Calculated properties

Within PBEsol ΔSCF on r2SCAN+rVV10 geometries, a surface Ti atom (bonded to 5 N, and to N of the adsorbate; level with the adsorbate-free surface's top heavy atom; one of 3 alike) beside the adsorbed product of the step Ta(NtBu)(NEt2)3 → Ta(NtBu)(NEt2)2* + NEt2* on pristine TiN (100) facet (at a coverage of 0.86/nm²) (remark: its lab check passed, but had no case like this; the product may have lower forms) is found to have a core-level Ti 2p3/2 binding-energy shift (relative to the substrate's own line) of 0.13 eV.
A surface Ti atom (bonded to 5 O, and to F of the adsorbate; 1.7 Å below the adsorbate-free surface's top heavy atom; one of 2 alike) beside intact adsorbed SiF4 on hydroxylated anatase TiO2(001) at a terminal OH coverage of 4.7 nm⁻² (at a coverage of 0.78/nm²) was studied in HSE06 ΔSCF on r2SCAN+rVV10 geometries (remark: its lab check passed, but had no case like this; the real surface's full reconstruction is left out; less sure for a transition metal in a compound), where its core-level Ti 2p3/2 binding-energy shift (relative to the substrate's own line) equals 0.07 eV.